We ran PBE0-D3(BJ)/SMD//B3LYP-D4 on the aqueous oxidation of the Ge-Ge bond of GeH(OH)2-GeH3 (a cluster model of germanium) by H2O2 with HCl (3 further explicit waters, etchant at 1 mol/L, its parts already together, multistep oxidation) (remark: this method missed its lab check) and found that its ΔGRC relative to isolated reactants (T = 25 °C) is 3.2 kJ mol⁻¹, its Gibbs energy change at 25 °C on going from the separated reactants to transition state 1 (Ge-O formation accompanied by 2 H transfers) is 63.5 kJ mol⁻¹, its ΔGIM relative to the sum of the isolated reactants (adduct intermediate, T = 25 °C) is 36.8 kJ mol⁻¹, its Gibbs free energy of TS2 (Ge–O formation, Ge–Ge and O–O cleavage, H transfer) relative to the separated reactants at 25 °C is 116.0 kJ mol⁻¹ and its relative Gibbs energy of the post-reaction complex (25 °C, separated reactants as zero) is -364.7 kJ mol⁻¹.